{"compound": "amorphous In-Ga oxide (In:Ga = 1:2)", "system": "In atom (with a share of the trapped electrons; neighbours O at 2.08, 2.12 and 2.17 Å; nearest metal Ga at 2.51 Å; 5.37 Å from the defect) at an O vacancy holding one H (charge -1; as H on metal; the missing O was bonded to 3 Ga; nearest metals Ga at 1.6 Å, Ga at 2.1 Å, Ga at 2.9 Å, In at 3.1 Å and In at 3.4 Å)", "method": "DFT (r2SCAN)", "remark": "a learned potential made the glass; metals trap two of the electrons, and in HSE06 such forms are almost never as stable as charge +1; includes a lasting rearrangement of the glass", "gain of s electrons in the atom's sphere (relative to the same atom without the defect)": 0.20}